According to r²SCAN, carbon substituted on a Si site at the CSL interface between C54-type TiSi2(001) and N-terminated wurtzite AlN(000-1) (solute density one per 0.79 nm², 4:9 coincidence cell, 0.1° rotation, AlN strained by 2.5% and 1.9%, cell setting with a shortest and c longest) (remark: not checked against measurements; an idealized interface, with no sites tried inside the AlN; a lower, rearranged form isn't counted; the solute relaxes over 1 Å off that site) has a segregation energy from its most stable form, off the lattice sites beside an empty Si site, in bulk TiSi2 (negative if bound) (most stable site) of -2.05 eV.